Computed values

According to transition-state theory with Eckart tunneling on PBE0-D3(BJ)//ωB97X-D3(BJ), the gas-phase reaction RuO4 + SiH3NHSiH3 → RuO3(N(SiH3)2)(OH) (second reactant: a molecular model of an imide bridge; surface modeled: silicon nitride) (remark: not checked against measurements; spin-contaminated; part of the path wasn't followed, so the barrier may be higher) has a log₁₀[k_∞(100 °C)/(cm³ molec⁻¹ s⁻¹)] of -31.6, a log₁₀[k_∞(200 °C)/(cm³ molec⁻¹ s⁻¹)] of -28.0, a log₁₀[k_∞(300 °C)/(cm³ molec⁻¹ s⁻¹)] of -25.7 and a log₁₀[k_∞(400 °C)/(cm³ molec⁻¹ s⁻¹)] of -23.9.